Computed values

Compound & Symmetry & Case & Method & Remark & Result \\
\hline
bulk SiGe (F-43m) in which 3.7% of the silicon sites are occupied by aluminum (impurity density 8.7×10²⁰ cm⁻³) & - & ordered alloy phase, periodic dopants in the neutral charge state, undoped r2SCAN lattice vectors, spin-orbit effects omitted & r2SCAN & not checked against measurements & E$_{VBM}$ − E$_F$ (pristine host, rigid bands, equal hole concentration) 0.328 eV; g(E$_F$) of the undoped host in the rigid-band model at equal hole concentration 4.3e+21 per eV per cm³ \\
Ru & P6$_3$/mmc, hexagonal & W_Ru at an edge ⟨a⟩ dislocation with a prismatic glide plane, b = 1/3⟨11-20⟩, line direction [0001], slip plane (1$\bar{1}$00), one defect per 8.5 Å of dislocation line & r²SCAN on PBEsol geometries & this method missed its lab check in other metals & defect–dislocation binding energy, positive for attraction 0.45 eV \\
cleavage of the Si–N bond of the silicon nitride cluster model Si(NHSiH$_3$)$_2$F-NHSiH$_3$ by H$_2$SO$_4$ in aqueous solution & - & associative reaction path, 1 M etchant as a preformed complex, 3 added explicit waters & r²SCAN-D4/SMD//B3LYP-D4 & this method missed its lab check & relative Gibbs energy of the pre-reactive complex (25 °C, separated reactants as zero) 12.6 kJ/mol; ΔG$_{TS1}$ vs. isolated reactants (Si–O bond making plus 2 H transfers, T = 25 °C) 26.0 kJ/mol; G(adduct intermediate) − G(separated reactants) at 25 °C 5.1 kJ/mol; ΔG$_{TS2}$ relative to the free reactants (Si-N breaking, T = 25 °C) 14.7 kJ/mol; ΔG(separated reactants → product complex) at 25 °C -51.0 kJ/mol \\
bilayer of MoSSe (Se-Mo-S from the bottom) on MoSSe (S-Mo-Se from the bottom) midway between AbA BcB and AbA CaC stacking & - & stacking notation starts at the bottom, capitals mark anions & optB86b-vdW & not checked against measurements; sensitive to the choice of valence shells & energy measured from that of the AbA BcB registry 14.64 meV per unit cell; perpendicular distance between facing atomic planes of neighbouring layers 3.337 Å \\
wurtzite ZnO with 8.33% Ca on the cation sublattice & - & (0001) film, ε$_{xx}$ = ε$_{yy}$ = +1%, single SQS cell (Zn$_{44}$Ca$_4$O$_{48}$) & r²SCAN+rVV10 & - & mean Bader charge on Zn atoms 1.28 e; mean Bader charge on Ca atoms 1.54 e; mean Bader charge on O atoms -1.30 e \\
R3m-phase InGaZnO$_4$ doped on the Zn site at Lu/(Lu + Zn) = 25 at.% (3.1×10²¹ Lu atoms/cm³) & - & crystal with separate Ga and Zn layers, neutral dopants in a periodic supercell, undoped r2SCAN lattice parameters, without SOC & TASK on r²SCAN geometries & not checked against measurements & doped-to-undoped band velocity ratio at the Fermi surface, corrected for supercell band folding 1.01; Bloch character of the unfolded band at the Fermi energy 97 %; relative Lu weight in the band's Fermi-surface states 1.9 %; replaced-atom character of the undoped band at the Fermi surface 1.9 % \\
gas-phase dissociative ionization e⁻ + Mo(MeCp)(CO) → Mo(CO) + MeCp⁺ + 2 e⁻ & - & - & PBE0-D3(BJ)//ωB97X-D3(BJ) & not checked against measurements; a ground state's spin is unsure & thermodynamic energy threshold E$_{thr}$ at 0 K 11.84 eV \\
single adsorbed W atom on W(110) surface-alloyed with Ge to 25% of the top layer & - & - & transition-state theory on r²SCAN+rVV10 & not checked against measurements; the added element's arrangement is assumed & k$_{hop}$ per path along the easiest direction (T = 25 °C) 1e-06 s⁻¹; k$_{hop}$ per path along the easiest direction (T = 100 °C) 0.0051 s⁻¹; k$_{hop}$ per path along the easiest direction (T = 250 °C) 81 s⁻¹; k$_{hop}$ per path along the easiest direction (T = 400 °C) 17000 s⁻¹ \\